{"compound": "Ho2Ir2Si (holmium iridium silicide)", "space_group": "Immm", "method": "r2SCAN meta-GGA", "remark": "4f moments left out", "total magnetic moment per atom [μ_B/atom]": 0.00}
{"compound": "ScInTe3 (scandium indium telluride)", "space_group": "R3m", "method": "HSE06 hybrid DFT", "HSE06 density-of-states hole mass mdh [m₀]": 0.50, "HSE06 hole complexity factor": 1.6, "mh* in the lightest direction (HSE06) [m₀]": 0.25, "HSE06-calculated hole mass mh along the highest-mass direction [m₀]": 3.17, "minimum vertical separation between the two highest valence bands near the VBM (HSE06) [eV]": 0.08, "assured hole Fermi surface complexity factor (HSE06)": 1.6}
{"compound": "Hf2WSi2", "space_group": "P4/mbm", "method": "r2SCAN meta-GGA", "heat of formation [eV/atom]": -0.74}
{"compound": "MnAs2O6", "space_group": "P-31m", "method": "r2SCAN+U", "site magnetic moment (max.) [μB]": 4.34, "saturation magnetization [T]": 0.00, "energy by which FM order is favored over the best competing order [meV per magnetic atom]": -4}